DFT results

r2SCAN+rVV10 and r2SCAN predicts that 2H-molybdenum(IV) selenide has a wavenumber of the most intense Raman band of 248 cm-1, a Raman peak area percent (strongest line) of 78, an absolute Raman efficiency of the dominant peak of 3900 ×10⁻⁹ per cm per sr, a Raman efficiency summed over all modes of 5000 ×10⁻⁹ per cm per sr and an orientationally averaged clamped-ion permittivity of 12.90. In experiments on it, the electronic permittivity is 17.1 (2H, in the basal plane, infrared reflectivity).